* reaction of neutral HF with SiF3-C2H5 in water that breaks the Si-C bond (cluster model of an as-made or post-plasma low-k film), 3 extra explicit H2O, [etchant] = 1 M, associative pathway: DLPNO-CCSD(T)/CBS//B3LYP-D4 plus ωB97M-V/SMD solvation (remark: this method missed its lab check) activation free energy at 25 °C (largest rise from the reactants or any earlier minimum) 145.7 kJ mol⁻¹, log10 of the per-bond transition state theory rate in s⁻¹ at 25 °C in 1 M etchant -12.7
* gaseous MnCp(CO)(N2), name: carbonyl(cyclopentadienyl)(dinitrogen)manganese: binary-encounter-Bethe (BEB) theory on G0W0 levels//ωB97X-D3(BJ) (remark: not checked against measurements; a ground state's spin is unsure) maximum of the total ionization cross section σ_ion(E) for electron collisions 22.5 Å², electron energy at the peak of the ionisation cross section 82 eV
* ligand redistribution MoH(O)2Br(g) + BH3(g) → MoH2(O)2(g) + BH2Br(g): collision-limit rate theory on ωB97M-V//ωB97X-D3(BJ) (remark: not checked against measurements; no saddle was found, and the real rate may be far lower; the pair may be trapped as a complex) log₁₀ of the upper-bound fraction of reactive collisions at 100 °C (infinite-pressure limit) -8.5, log₁₀ of the upper-bound fraction of reactive collisions at 200 °C (infinite-pressure limit) -6.7, log₁₀ of the upper-bound fraction of reactive collisions at 300 °C (infinite-pressure limit) -5.5, log₁₀ of the upper-bound fraction of reactive collisions at 400 °C (infinite-pressure limit) -4.7
* amorphous In-Ga-Zn-O (In:Ga:Zn = 1:3:2), O atom (bonded to 1 Ga and 3 Zn; 3.65 Å from the defect) at an O vacancy (charge 0; the missing O was bonded to 2 Ga and 1 Zn; nearest metals Ga at 1.5 Å, Ga at 1.6 Å, Zn at 1.9 Å, Ga at 3.5 Å and Zn at 3.5 Å): HSE06 on r2SCAN geometries (remark: such values missed their lab check; a learned potential made the glass) NQCC C_Q for ¹⁷O 4.13 MHz